A vacancy–C defect pair (V<sub>Ir</sub>–C<sub>i</sub>) in Ir (space group #225) was studied in RPBE (remark: not checked against measurements), where its formation energy relative to that of C's most stable site equals 0.47 eV.

Within DFT-r2SCAN, the rearranged defect that replaces one Au with C in AuAl (space group #11) (cell with β = 92°) (remark: not checked against measurements; a lower pair with a displaced host atom isn't counted) is found to have a formation energy relative to that of C's most stable site (extreme Au-rich limit, where a native defect costs no energy) of 0.08 eV, a formation energy relative to that of C's most stable site (extreme Al-rich limit, where a native defect costs no energy) of 0.08 eV and a formation energy relative to that of C's most stable site (chemical potentials midway between their two extremes) of 0.08 eV.

A vacancy–C defect pair (V<sub>Al</sub>–C<sub>i</sub>) in Al<sub>6</sub>Re (space group #63) (vacancy on the 8g Al site) was studied in RPBE (remark: not checked against measurements), where its formation energy relative to that of C's most stable site (extreme Al-rich limit, where a native defect costs no energy) equals 2.59 eV, its formation energy relative to that of C's most stable site (extreme Re-rich limit, where a native defect costs no energy) equals 1.24 eV and its formation energy relative to that of C's most stable site (chemical potentials midway between their two extremes) equals 1.45 eV.